## InGaZnO4 in the amorphous phase, O atom (bonded to 2 In and 1 Ga; 3.36 Å from the defect) at interstitial H (charge -1; as a hydroxyl; nearest metals Zn at 2.4 Å, In at 2.6 Å, In at 2.6 Å, Zn at 2.8 Å and In at 3.2 Å)
r2SCAN meta-GGA results
remark: such values missed their lab check; a learned potential made the glass; it may ionize in a larger cell; metals trap two of the electrons, and in HSE06 such forms are almost never as stable as charge +1; includes a lasting rearrangement of the glass
quadrupole coupling C_Q of ¹⁷O: 4.19 MHz
field-gradient asymmetry η: 0.67

## a-In–Ga–Zn–O with cation ratio In:Ga:Zn = 1:1:2, O atom (bonded to 1 In, 1 Ga and 2 Zn; 3.16 Å from the defect) at an O vacancy holding one H (charge +1; as H on metal; the missing O was bonded to 1 In, 1 Ga and 2 Zn; nearest metals Zn at 1.9 Å, Zn at 1.9 Å, In at 2.3 Å, Ga at 2.9 Å and Ga at 3.6 Å)
LAK on r²SCAN geometries results
remark: such values missed their lab check; a learned potential made the glass
quadrupole coupling C_Q of ¹⁷O: 3.70 MHz

## amorphous In-Ga-Zn oxide (In:Ga:Zn = 1:4:1), O atom (bonded to 1 In and 2 Ga; 3.39 Å from the defect) at interstitial H (charge +1; as a hydroxyl; nearest metals Ga at 2.4 Å, Ga at 2.5 Å, Ga at 2.6 Å, Ga at 2.6 Å and In at 2.7 Å)
r2SCAN meta-GGA results
remark: such values missed their lab check; a learned potential made the glass; the sign means little, as η is near 1
quadrupole coupling C_Q of ¹⁷O: 4.32 MHz
field-gradient asymmetry η: 0.98

## amorphous In-Ga-Zn oxide (In:Ga:Zn = 1:2:1), O atom (bonded to 1 In and 2 Ga; 3.68 Å from the defect) at interstitial H (charge +1; as a hydroxyl; nearest metals Ga at 2.4 Å, In at 2.6 Å, In at 2.7 Å, In at 2.9 Å and In at 3.0 Å)
HSE06 on r²SCAN geometries results
remark: such values missed their lab check; a learned potential made the glass
quadrupole coupling C_Q of ¹⁷O: -4.77 MHz

## non-crystalline In-Ga oxide of metal composition In:Ga = 1:5, O atom (bonded to 3 Ga at 1.84 to 1.95 Å) (the lower in coupling of 2 such), pristine, quenched model 2
r²SCAN with semicore states results
remark: such values missed their lab check; a learned potential made the glass
quadrupole coupling C_Q of ¹⁷O: 4.86 MHz

## non-crystalline In-Zn oxide of metal composition In:Zn = 2:1, O atom (bonded to 2 In and 2 Zn; 3.17 Å from the defect) at an O vacancy (charge +2; the missing O was bonded to 1 In and 3 Zn; nearest metals Zn at 2.0 Å, Zn at 2.0 Å, Zn at 2.3 Å, In at 2.7 Å and In at 3.3 Å)
HSE06 on r²SCAN geometries results
remark: such values missed their lab check; a learned potential made the glass
quadrupole coupling C_Q of ¹⁷O: 3.30 MHz

## non-crystalline In-Zn oxide of metal composition In:Zn = 1:1, O atom (bonded to 1 In and 3 Zn; 3.65 Å from the defect) at an O vacancy holding two H (charge +2; as one H on metal and a hydroxyl; the missing O was bonded to 2 In and 1 Zn; nearest metals Zn at 1.9 Å, In at 2.0 Å, In at 2.3 Å, In at 3.2 Å and In at 3.4 Å)
r2SCAN meta-GGA results
remark: such values missed their lab check; a learned potential made the glass
quadrupole coupling C_Q of ¹⁷O: 2.38 MHz
field-gradient asymmetry η: 0.33

## amorphous Ga2O3, O atom (bonded to 3 Ga; 3.49 Å from the defect) at an O vacancy (charge +2; the missing O was bonded to 3 Ga; nearest metals Ga at 2.2 Å, Ga at 2.4 Å, Ga at 2.7 Å, Ga at 3.4 Å and Ga at 3.5 Å)
r2SCAN meta-GGA results
remark: such values missed their lab check; a learned potential made the glass
quadrupole coupling C_Q of ¹⁷O: 5.46 MHz
field-gradient asymmetry η: 0.55

## amorphous In-Ga-Zn oxide (In:Ga:Zn = 4:1:1), O atom (bonded to 3 In and 1 Ga; 2.61 Å from the defect) at an O vacancy holding two H (charge 0; as two H on metals; the missing O was bonded to 2 In, 1 Ga and 1 Zn; nearest metals Ga at 2.0 Å, In at 2.4 Å, Zn at 2.4 Å, In at 2.5 Å and In at 3.2 Å)
LAK on r²SCAN geometries results
remark: such values missed their lab check; a learned potential made the glass
quadrupole coupling C_Q of ¹⁷O: -1.36 MHz

## a-In–Ga–Zn–O with cation ratio In:Ga:Zn = 2:1:3, O atom (bonded to 2 In and 1 Ga; 3.48 Å from the defect) at an O vacancy (charge +2; the missing O was bonded to 2 In and 2 Zn; nearest metals Zn at 2.5 Å, Zn at 2.5 Å, In at 2.5 Å, In at 3.0 Å and Zn at 3.1 Å)
HSE06 on r²SCAN geometries results
remark: such values missed their lab check; a learned potential made the glass
quadrupole coupling C_Q of ¹⁷O: 5.59 MHz

## a-In–Ga–Zn–O with cation ratio In:Ga:Zn = 2:1:2, O atom (bonded to 1 In and 3 Zn at 1.94 to 2.32 Å), pristine, quenched model 3
HSE06 on r²SCAN geometries results
remark: such values missed their lab check; a learned potential made the glass
quadrupole coupling C_Q of ¹⁷O: -4.36 MHz

## a-In–Ga–Zn–O with cation ratio In:Ga:Zn = 4:2:3, O atom (bonded to 3 In; to 4 In without the defect; 2.87 Å from the defect) at an O vacancy (charge +2; the missing O was bonded to 2 In and 2 Zn; nearest metals In at 2.2 Å, Zn at 2.3 Å, Zn at 2.4 Å, In at 2.5 Å and In at 3.4 Å)
HSE06 on r²SCAN geometries results
remark: such values missed their lab check; a learned potential made the glass
quadrupole coupling C_Q of ¹⁷O: 4.40 MHz

## a-In–Ga–Zn–O with cation ratio In:Ga:Zn = 1:3:2, O atom (bonded to 1 In, 1 Ga and 1 Zn; 3.60 Å from the defect) at interstitial H (charge +1; as a hydroxyl; nearest metals Ga at 2.4 Å, Ga at 2.5 Å, Ga at 2.5 Å, Ga at 2.7 Å and In at 3.2 Å)
r2SCAN meta-GGA results
remark: such values missed their lab check; a learned potential made the glass
quadrupole coupling C_Q of ¹⁷O: -5.46 MHz
field-gradient asymmetry η: 0.82

## non-crystalline In-Zn oxide of metal composition In:Zn = 1:2, O atom (bonded to 2 In and 2 Zn; 3.72 Å from the defect) at interstitial H (charge -1; as H on metal; nearest metals Zn at 1.6 Å, In at 1.9 Å, Zn at 2.7 Å, Zn at 2.8 Å and Zn at 2.8 Å)
HSE06 on r²SCAN geometries results
remark: such values missed their lab check; a learned potential made the glass; the structure isn't a minimum in HSE06; usually not the lowest form at this charge
quadrupole coupling C_Q of ¹⁷O: 2.71 MHz

## amorphous In-Ga-Zn oxide (In:Ga:Zn = 10:1:1), O atom (bonded to 2 In and 1 Ga; 3.94 Å from the defect) at an O vacancy holding one H (charge -1; as H on metal; the missing O was bonded to 3 In; nearest metals In at 2.1 Å, In at 2.2 Å, In at 2.3 Å, In at 2.6 Å and In at 3.6 Å)
r2SCAN meta-GGA results
remark: such values missed their lab check; a learned potential made the glass; it may ionize in a larger cell; metals trap two of the electrons, and in HSE06 such forms are almost never as stable as charge +1
quadrupole coupling C_Q of ¹⁷O: 5.00 MHz
field-gradient asymmetry η: 0.42

## a-In–Ga–Zn–O with cation ratio In:Ga:Zn = 2:2:1, O atom (bonded to 1 In, 1 Ga and 1 Zn at 1.82 to 2.09 Å), pristine, quenched model 5
HSE06 on r²SCAN geometries results
remark: such values missed their lab check; a learned potential made the glass
quadrupole coupling C_Q of ¹⁷O: 5.36 MHz

## non-crystalline In-Ga oxide of metal composition In:Ga = 1:1, O atom (neighbours Ga at 1.97 Å (which has 5 O), In at 2.13 Å (6 O), In at 2.19 Å (6 O); 2.42 Å from the defect) at interstitial H (charge -1; as H on metal; nearest metals Ga at 1.6 Å, Ga at 2.0 Å, Ga at 2.8 Å, In at 3.2 Å and In at 3.2 Å)
r2SCAN meta-GGA results
remark: such values missed their lab check; a learned potential made the glass; usually not the lowest form at this charge
quadrupole coupling C_Q of ¹⁷O: 3.57 MHz
field-gradient asymmetry η: 0.28

## amorphous In-Ga-Zn oxide (In:Ga:Zn = 3:1:2), O atom (bonded to 3 In and 1 Zn at 2.03 to 2.55 Å), defect-free, quenched sample 1
r²SCAN with semicore states results
remark: such values missed their lab check; a learned potential made the glass
quadrupole coupling C_Q of ¹⁷O: 1.60 MHz

## a-In–Ga–Zn–O with cation ratio In:Ga:Zn = 3:1:1, O atom (bonded to 3 In and 1 Zn at 1.99 to 2.33 Å), pristine, quenched model 3
r2SCAN meta-GGA results
remark: such values missed their lab check; a learned potential made the glass
quadrupole coupling C_Q of ¹⁷O: -3.02 MHz
field-gradient asymmetry η: 0.89

## a-In–Ga–Zn–O with cation ratio In:Ga:Zn = 2:1:1, O atom (bonded to 3 In and 1 Ga; 2.54 Å from the defect) at interstitial H (charge -1; as H on metal; nearest metals Ga at 1.6 Å, In at 2.1 Å, Ga at 2.9 Å, Ga at 3.3 Å and Ga at 3.7 Å)
LAK on r²SCAN geometries results
remark: such values missed their lab check; a learned potential made the glass; usually not the lowest form at this charge; includes a lasting rearrangement of the glass
quadrupole coupling C_Q of ¹⁷O: 3.86 MHz

## In2O3 in the amorphous phase, O atom (bonded to 3 In; 3.55 Å from the defect) at interstitial H (charge +1; as a hydroxyl; nearest metals In at 2.7 Å, In at 2.7 Å, In at 2.8 Å, In at 3.1 Å and In at 3.3 Å)
HSE06 on r²SCAN geometries results
remark: such values missed their lab check; a learned potential made the glass; includes a lasting rearrangement of the glass
quadrupole coupling C_Q of ¹⁷O: 5.77 MHz

## a-In–Ga–Zn–O with cation ratio In:Ga:Zn = 5:1:3, O atom (bonded to 4 In; 2.89 Å from the defect) at an O vacancy holding one H (charge +1; as H on metal; the missing O was bonded to 2 In and 1 Zn; nearest metals In at 2.1 Å, In at 2.1 Å, Zn at 2.2 Å, In at 3.2 Å and Zn at 3.2 Å)
LAK on r²SCAN geometries results
remark: such values missed their lab check; a learned potential made the glass
quadrupole coupling C_Q of ¹⁷O: -2.44 MHz

## a-In–Ga–Zn–O with cation ratio In:Ga:Zn = 3:2:1, O atom (bonded to 3 In and 1 Ga; 3.95 Å from the defect) at an O vacancy (charge 0; the missing O was bonded to 3 In and 1 Ga; nearest metals In at 1.4 Å, Ga at 2.1 Å, In at 2.3 Å, In at 2.6 Å and Zn at 3.3 Å)
LAK on r²SCAN geometries results
remark: such values missed their lab check; a learned potential made the glass; it may ionize in a larger cell
quadrupole coupling C_Q of ¹⁷O: 1.79 MHz

## non-crystalline In-Ga oxide of metal composition In:Ga = 3:1, O atom (bonded to 4 In; 2.96 Å from the defect) at an O vacancy (charge 0; the missing O was bonded to 3 In; nearest metals In at 1.7 Å, In at 2.0 Å, In at 2.1 Å, In at 3.7 Å and In at 3.7 Å)
r2SCAN meta-GGA results
remark: such values missed their lab check; a learned potential made the glass; the structure isn't a minimum in HSE06; it may ionize in a larger cell
quadrupole coupling C_Q of ¹⁷O: 3.21 MHz
field-gradient asymmetry η: 0.17